Computed values

With DFT-r2SCAN, we obtain for the (0001) facet of hexagonal Fe<sub>5</sub>BiBa<sub>4</sub>O<sub>13</sub> (#186) (remark: may be polar) a surface energy of 0.91 J/m².
With r2SCAN+rVV10, we obtain for the (10-10) facet of NiAs-type chromium(II) selenide (#194) a surface energy of 0.74 J/m².
Calculations on the (110) facet of monoclinic OsNaSiO<sub>5</sub> (#15) with DFT-r2SCAN yield a surface energy of 1.19 J/m².
With DFT-r2SCAN, we obtain for the (103) facet of tetragonal Ag<sub>2</sub>ZnI<sub>4</sub> (silver tetraiodozincate) (#82) a surface energy of 0.16 J/m².
Calculations on the (20-23) surface of Ti4GeN3 (P63/mmc) with DFT-r2SCAN yield a surface energy of 1.89 J/m².
With DFT-r2SCAN, we obtain for the (110) facet of tetragonal Al<sub>6</sub>CuOs<sub>3</sub> (#123) a surface energy of 2.02 J/m².
Calculations on the (111) facet of cubic Ge<sub>3</sub>N<sub>4</sub> (germanium nitride) (#215) with DFT-r2SCAN (remark: may be polar) yield a surface energy of 1.80 J/m².
Calculations on the (106) facet of tetragonal Zn<sub>4</sub>P<sub>2</sub>S (#96) with r2SCAN+rVV10 yield a surface energy of 0.77 J/m².
With r2SCAN+rVV10, we obtain for the (0001) facet of trigonal Al<sub>2</sub>MgSe<sub>4</sub> (#164) a surface energy of 0.12 J/m².
With DFT-r2SCAN, we obtain for the (100) facet of orthorhombic Zn<sub>2</sub>OsMn<sub>4</sub>TcC (#47) a surface energy of 1.97 J/m².
Calculations on the (110) surface of Cu3In3Ga2P2S6 (I-42m) with r2SCAN+rVV10 yield a surface energy of 0.74 J/m².
Calculations on the (110) surface of Sc4MgMn (F-43m) with DFT-r2SCAN yield a surface energy of 1.18 J/m².